First-principles data

* copper dialuminide (CuAl2) (space group I4/mcm), niobium-on-aluminum substitution (NbAl): DFT (r2SCAN) (remark: not checked against measurements) E_f − E_f,min for Nb sites, Cu-rich limit bounded by zero native defect formation energy 0.00 eV, E_f − E_f,min for Nb sites, Al-rich limit bounded by zero native defect formation energy 0.00 eV, formation energy relative to the most stable Nb site, at the midpoint of the chemical potential range 0.00 eV
* cobalt disilicide (CoSi2) (space group Fm-3m), off-center substitutional Nb at the Co site: DFT (PBEsol) (remark: not checked against measurements) E_f − E_f,min for Nb sites, Co-rich limit bounded by zero native defect formation energy 1.76 eV, E_f − E_f,min for Nb sites, Si-rich limit bounded by zero native defect formation energy 0.91 eV, formation energy relative to the most stable Nb site, at the midpoint of the chemical potential range 1.33 eV
* ruthenium aluminide (RuAl) (space group Pm-3m), niobium-on-aluminum substitution (NbAl): RPBE (remark: not checked against measurements) E_f − E_f,min for Nb sites, Ru-rich limit bounded by zero native defect formation energy 0.00 eV, E_f − E_f,min for Nb sites, Al-rich limit bounded by zero native defect formation energy 0.00 eV, formation energy relative to the most stable Nb site, at the midpoint of the chemical potential range 0.00 eV
* cobalt monosilicide (CoSi) (space group P213), niobium-on-silicon substitution (NbSi): RPBE (remark: not checked against measurements) E_f − E_f,min for Nb sites, Co-rich limit bounded by zero native defect formation energy 0.00 eV, E_f − E_f,min for Nb sites, Si-rich limit bounded by zero native defect formation energy 0.57 eV, formation energy relative to the most stable Nb site, at the midpoint of the chemical potential range 0.00 eV